{"compound": "Al/Co-terminated CoAl(110) with one outermost Al atom replaced by Cl", "system": "optimized geometry has Cl off its nominal site", "method": "RPBE on rescaled rev-vdW-DF2 geometries", "remark": "the same calculation in rev-vdW-DF2 missed its lab check on pure metals", "substitution energy ΔE_sub (Cl source: HCl gas minus 0.5 H2, Al sink: solid Al) [eV]": 1.60, "energy of segregation from the corresponding site 4.1 Å deep to this site (negative if favorable) [eV]": -4.30}
{"compound": "the reaction CHC* → CH* + C* on Mo(110) precovered with 6.2 O per nm²", "system": "1.12 nm² cell", "method": "optB88-vdW//rev-vdW-DF2", "remark": "not checked against measurements; the layer rearranges into a higher form than its reference, and a lower one may exist", "energy of reaction with all species adsorbed separately [eV]": -0.24}
{"compound": "SiHOH(a) → SiOH(a) + H(a) on the Ru(10-11) facet", "method": "RPBE//rev-vdW-DF2", "remark": "not checked against measurements", "energy of reaction with all species adsorbed separately [eV]": -0.82}
{"compound": "clean (110) surface of tungsten", "system": "one impact of a neutral 15 eV Ar atom, θi = 0° from the normal, aim point 0.1 Å off the center of the widest top-layer gap, impact parameter b = 1.57 Å (top W) and 1.73 Å (top W), T_slab = 0 K, depth = 0 at the topmost host atom, positive downward", "method": "r2SCAN molecular dynamics", "remark": "one trajectory, not a mean", "slab kinetic energy at 52.1 fs [eV]": 3.73, "slab kinetic energy at 70.2 fs [eV]": 5.49, "slab kinetic energy at 82.6 fs [eV]": 3.78, "slab kinetic energy at 94.1 fs [eV]": 2.49, "slab kinetic energy at 105.5 fs [eV]": 2.26, "slab kinetic energy at 150.3 fs [eV]": 2.30}
{"compound": "Hf", "space_group": "P63/mmc", "system": "interstitial O, under 1 bar of O2, if no compound forms", "method": "r2SCAN", "remark": "this method missed its lab check on heats of solution; beyond the dilute limit, so only a formal value", "log₁₀ solubility of O (O/host atomic ratio) at 100 °C": 76.2, "log₁₀ solubility of O (O/host atomic ratio) at 400 °C": 40.2, "log₁₀ solubility of O (O/host atomic ratio) at 800 °C": 23.6}
{"compound": "perovskite (SrTiO3)_8 containing 7 substitutional Zr at Ti positions", "system": "single quasirandom atomic arrangement, relaxed to σij = 0", "method": "LDA", "remark": "not checked against measurements", "ΔEf w.r.t. 0.125 SrTiO3 + 0.875 SrZrO3 (both perovskite) [meV per formula unit]": 44.9}
{"compound": "HfO2(-111) (monoclinic, clean surface)", "system": "surface Hf atom (bonded to 6 O, and to Cl of the adsorbate; 1.4 Å below the adsorbate-free surface's top heavy atom; one of 3 alike) beside the adsorbed product of the step HfCl4 → HfCl3* + Cl*, adsorbed at an areal density of 0.76/nm²", "method": "HSE06 ΔSCF on r2SCAN+rVV10 geometries", "remark": "its lab check passed, but had no case like this; the product may have lower forms; less sure for a transition metal in a compound", "Hf 4f7/2 binding energy shift relative to the substrate peak [eV]": 0.11}
{"compound": "gas-phase dissociation MoCl3(OEt) → MoCl3 + OEt", "method": "PBE0-D3(BJ)//ωB97X-D3(BJ)", "remark": "not checked against measurements; a structure keeps a stray imaginary mode", "bond dissociation energy at 0 K [eV]": 3.19}
{"compound": "gaseous GaMe2(nPr)", "method": "PBE0-D3(BJ)", "smallest Ga-C interatomic distance, central atom to ligand [Å]": 1.964, "upper end of the range of central Ga to ligand C distances [Å]": 1.973, "intrinsic atomic orbital charge on the central Ga [e]": 0.92, "Bader partial charge on the Ga centre [e]": 1.31}
{"compound": "two-dimensional MoS2 monolayer", "system": "one impact of a neutral 25 eV Ar atom, incidence ⊥ surface, two top-layer S atoms 1.44 and 1.89 Å off the incident axis, slab T = 0 K, depth from the top host atom (+ below, − above)", "method": "r2SCAN molecular dynamics", "remark": "one trajectory, not a mean", "potential energy change at 682.7 fs [eV]": 7.07}
{"compound": "CF3COOH/α-Al2O3(0001) (clean surface)", "system": "undissociated, 0.73 molecules/nm²", "method": "HSE06-D3//r2SCAN+rVV10", "remark": "not checked against measurements; at best metastable, as a reacted form is lower in r2SCAN+rVV10; a bond of the surface opens", "adsorption energy E_ads (negative = exothermic) [eV]": -1.28}
{"compound": "ScCl2 + Cl channel of gas-phase ScCl3 dissociation", "method": "CCSD(T)//ωB97X-D3(BJ)", "remark": "not checked against measurements", "bond dissociation energy at 0 K [eV]": 5.46}
{"compound": "monoclinic InGaZnO4 (IGZO)", "space_group": "P2/m", "system": "Al at the Ga position paired with an interstitial F atom, Ga and Zn ordered in rows, charge +2, spin 3/2, about C1 symmetry, nucleus: O with 1 Ga at 1.85 Å and 1 Al at 1.96 Å, with the most spin", "method": "HSE06", "oxygen-17 hyperfine interaction tensor eigenvalue closest to zero [MHz]": 21.3, "oxygen-17 hyperfine interaction tensor eigenvalue with the middle absolute value [MHz]": 21.4, "oxygen-17 hyperfine interaction tensor eigenvalue farthest from zero [MHz]": -92.4, "core spin-polarisation contribution to A_iso(¹⁷O) [MHz]": 32.4}
{"compound": "gaseous GaMe3(OMe2)", "system": "name: (dimethyl ether)trimethylgallium", "method": "ωB97M-V//ωB97X-D3(BJ)", "remark": "not checked against measurements; the ion is at best metastable", "vertical electron detachment energy of the weakly bound anionic fragment complex [eV]": 0.70}
{"compound": "bare C54 TiSi2(001) surface", "system": "reaction MoO2Cl2 → MoO2Cl* + Cl* at a full inhibitor layer of acetylacetone (enol) (bound by Hacac → C5H7O2* + H*; 2.6 per nm²), lateral cell area 1.57 nm², under 10 Pa of gas", "method": "transition-state theory on rev-vdW-DF2//r2SCAN+rVV10", "remark": "not checked against measurements; from a constrained structure, not a true saddle; other bonds change too; the inhibitors move aside, over an unknown barrier; the slab has a lower form; the top may be a constrained point on the way into the layer; with estimated vibrations", "log kb (base 10, backward reaction, s⁻¹) at 400 °C": 6.8}
{"compound": "β-Si3N4(0001) with 6.0 NH2 and 6.0 NH per nm²", "system": "C atom (in C4H12NSi; bonded to 3 H and C; one of 2 alike) of the adsorbed product of the step N-H* + SiH2(NEt2)2 → N-SiH2(NEt2)* + HNEt2, coverage 0.67 per nm²", "method": "HSE06 ΔSCF on r2SCAN+rVV10 geometries", "remark": "its lab check passed, but had no case like this; the product may have lower forms", "binding energy Eb of the carbon 1s level with respect to the vacuum level of the surface without adsorbates (calibrated to one measured line) [eV]": 289.33}